Simulation summary

formula  system  functional  remark  activation barrier (from the adsorbed state) [eV]  transition-state energy (relative to the separated reactants) [eV]  reverse barrier (from the adsorbed products) [eV]  overall barrier (largest rise from any state to a later one, desorption included) [eV]
low-cristobalite SiO2(101) with 4.9 single silanol groups per square nanometre  reaction O-VO(OiPr)2* + H2O → O-VO(OH)(OiPr)* + iPrOH (co-reactant's ligand exchange; following O-H* + VO(OiPr)3 → O-VO(OiPr)2* + iPrOH; the grafted V is bonded to one O of the surface), periodic surface cell, 1.63 nm²  r2SCAN+rVV10  this method missed its lab check on barriers; the reference surface relaxed to a lower form  0.64  -0.05  0.43  1.06